Computed values

* Hf₃PtS₄Te₄ (space group P2/m), +2% biaxial strain in the (100) plane: r2SCAN+D3(BJ) longest center-to-vertex distance in the Te coordination polyhedron 2.951 Å, ε⊥ (normal to the (100) plane) -1.158 %
* Be₂S₇Zn₅ (space group R3m): evGW0@r2SCAN calculated Eg^dir 4.128 eV
* α-molybdenum diboride, +1% uniaxial strain along [1-100]: r2SCAN meta-GGA calculated band-gap energy 0.00 eV [experiment: unstrained MoB2 (hexagonal, P6/mmm): band gap 0 eV (metallic, no gap)]
* stannous telluride (space group Pnma), +5.4% shear strain between [010] and [001]: HSE06 hybrid DFT calculated band-gap energy 0.46 eV [experiment: unstrained SnTe (Fm-3m): band gap 0.18 eV]
* NaLi2CrF6 (space group R-3): GGA-PBEsol calculated band-gap energy 2.38 eV
* As2SSe2 (space group C2/m), at 2 GPa: r2SCAN+D3(BJ) a-axis length 13.11 Å, b-axis lattice constant 3.654 Å, c-axis length 9.187 Å, density 5.160 g/cm³, mean NN distance 2.410 Å, minimum first-shell distance around S 2.339 Å
* SnCd3S4 (space group Pm): GGA-PBEsol cell volume per atom 25.5 Å³ per atom
* IrTi₂ (space group I4/mcm): GGA-PBEsol formation energy -0.56 eV atom⁻¹
* GaBNAs (space group Pmm2): HSE06 hybrid DFT calculated band-gap energy 0.00 eV
* Ir₅Zn₃ (space group Cmmm): GGA-PBEsol cell volume per atom 13.9 Å³ per atom
* Pd₅Ti₂Zr (space group I4/mmm): HSE06 hybrid DFT (remark: doubtful: it includes the strain energy of another functional's geometry) formation energy -0.78 eV atom⁻¹
* Ca₂O₈V₃ (space group C2/m), +1.5% biaxial strain in the (001) plane, other dimensions held: HISS maximum local spin moment 0.855 μ_B